Computed values

Sr2TaPt7P3 (I-4m2)
functional: r2SCAN
Sr 4d partial density of states at the Fermi level per eV per Sr atom: 0.24
Ta 5d partial density of states at the Fermi level per eV per Ta atom: 1.06
Pt 5d partial density of states at the Fermi level per eV per Pt atom: 0.37
P 3p partial density of states at the Fermi level per eV per P atom: 0.33

SrPdPtAl2 (P4/nmm)
functional: r2SCAN
Sr 4d partial density of states at the Fermi level per eV per Sr atom: 0.44
Pd 4d partial density of states at the Fermi level per eV per Pd atom: 0.23
Pt 5d partial density of states at the Fermi level per eV per Pt atom: 0.22
Al 3p partial density of states at the Fermi level per eV per Al atom: 0.53

SrPd4Sn2 (I4/mcm)
functional: r2SCAN
Sr 4d partial density of states at the Fermi level per eV per Sr atom: 0.28
Pd 4d partial density of states at the Fermi level per eV per Pd atom: 0.22
Sn 5s partial density of states at the Fermi level per eV per Sn atom: 0.064
Sn 5p partial density of states at the Fermi level per eV per Sn atom: 0.51

NbVW6 (Cmmm)
functional: r2SCAN
Nb 4d partial density of states at the Fermi level per eV per Nb atom: 0.26
V 3d partial density of states at the Fermi level per eV per V atom: 0.43
W 5d partial density of states at the Fermi level per eV per W atom: 0.27